Calculated properties

Task: estimate the AM05 result for Ni3Si (space group Pm-3m).
Answer: average electron speed at the Fermi level 1.672 10⁵ m/s

Task: estimate the DFT-LDA result for K2MgC2O6 (space group R-3m) (remark: doubtful: it includes the strain energy of another functional's geometry).
Answer: E_form -2.19 eV/atom